At the r2SCAN on r2SCAN+rVV10 geometries level, a vacuum-separated Hf0.5Zr0.5O2 (101) slab containing 6 cation planes and constructed from the tetragonal structure (space group P42/nmc) (indexed on a 3.6 × 3.6 × 5.2 Å cell, Hf and Zr in alternate planes, bare, doped with 1 Ge for Hf per 45 Å² cell, dopants in the second cation layer) (remark: the same calculation in r2SCAN+rVV10 missed its lab check) shows a segregation energy from the film's middle (negative if favorable) of 0.004 eV per Ge.